The etch step (*O)3GeF + HF(g) → (*O)2GeF2 + *OH (HF breaking the Ge-O back bond; Ge in place of the reacting Si atom) on (101) surface of α-cristobalite SiO2 with a single-silanol density of 4.9 nm⁻² (1.63 nm² cell) was studied in HSE06-D3(BJ)//r2SCAN+rVV10 with a CCSD(T) cluster correction (remark: r2SCAN+rVV10 missed its lab check on barriers; a lower path may exist), where its activation barrier relative to the adsorbed reactants equals 1.63 eV, its relative TS energy (separated reactants = 0) equals 1.02 eV and its back-reaction barrier equals 1.10 eV.